glassy InGaZnO4, O atom (bonded to 2 In and 2 Ga; 3.41 Å from the defect) at an O vacancy (charge +2; the missing O was bonded to 2 In and 1 Zn; nearest metals Zn at 2.1 Å, In at 2.2 Å, In at 2.4 Å, Ga at 3.1 Å and Ga at 3.4 Å) by HSE06 on r2SCAN geometries (remark: such values missed their lab check; a learned potential made the glass; the sign means little, as η is near 1) -> C_Q(¹⁷O) 2.98 MHz